4H-silicon carbide, complex of a Mg substitutional on Si and a vacant Si site, kk configuration on Si sites, total magnetic moment 0 μ_B for q = 0 and 1 μ_B for q = -1, metastable configuration for q = -1 / DD-r2SCAN (remark: the same atoms are lower as another defect; the spin is unsure; may be a broken-symmetry spin state; other motions may carry the capture; such barriers missed their lab check, and real ones can be far lower) / ΔE$_{b}$ for e⁻ capture (Marcus), initial charge state 0: 0.93 eV
bixbyite In2O3 [Ia-3], Ir on In's site, on the In site with 6 O neighbours at a mean 2.18 Å, net spin 2 μB at charge +2 and 1 μB at charge +1 / HISS (remark: such barriers missed their lab check, and real ones can be far lower) / ΔE$_{b}$ for e⁻ capture (Marcus), initial charge state +2: 0.41 eV